DFT results

Within r2SCAN+rVV10//rev-vdW-DF2, the reaction 1/2 [Al(N(CH3)2)3]2(g) + IrCp(CO)2(g) → IrAl(s) + CpH(g) + 3 CH3NCH2(g) + 2 CO(g) + H2(g) (remark: this method missed its lab check, putting depositions too far uphill) is found to have a ZPE-uncorrected reaction energy (electronic energies only) of 5.05 eV, a reaction free energy at 200 °C with each gas at 1 bar of 0.40 eV, a reaction free energy at 300 °C with each gas at 1 bar of -0.44 eV and a reaction free energy at 400 °C with each gas at 1 bar of -1.28 eV.

the reaction Ru(C6H6)(chd)(g) + 1/3 Si3H8(g) → RuSi(s) + 2 C6H6(g) + 7/3 H2(g) (chd: 1,3-cyclohexadiene) was studied in r2SCAN+rVV10//rev-vdW-DF2 (remark: this method missed its lab check, putting depositions too far uphill), where its ZPE-uncorrected reaction energy (electronic energies only) equals -2.45 eV, its reaction free energy at 200 °C with each gas at 1 bar equals -4.46 eV, its reaction free energy at 300 °C with each gas at 1 bar equals -4.83 eV and its reaction free energy at 400 °C with each gas at 1 bar equals -5.19 eV.

Within r2SCAN+rVV10//rev-vdW-DF2, the reaction Rh(CH2CHCH2)(CO)2(g) + 1/4 N2H4(g) → Rh(s) + CH3CHCH2(g) + 2 CO(g) + 1/4 N2(g) (remark: this method missed its lab check, putting depositions too far uphill) is found to have a ZPE-uncorrected reaction energy (electronic energies only) of 0.68 eV, a reaction free energy at 200 °C with each gas at 1 bar of -0.80 eV, a reaction free energy at 300 °C with each gas at 1 bar of -1.09 eV and a reaction free energy at 400 °C with each gas at 1 bar of -1.36 eV.

the reaction Co(acac)2(g) + Si2H6(g) → CoSi2(s) + 3 C2H2(g) + 4 CO(g) + 7 H2(g) (acac: acetylacetonate) was studied in RPBE//rev-vdW-DF2 (remark: this method missed its lab check, putting depositions too far uphill), where its ZPE-uncorrected reaction energy (electronic energies only) equals 10.05 eV, its reaction free energy at 200 °C with each gas at 1 bar equals 0.62 eV, its reaction free energy at 300 °C with each gas at 1 bar equals -1.03 eV and its reaction free energy at 400 °C with each gas at 1 bar equals -2.69 eV.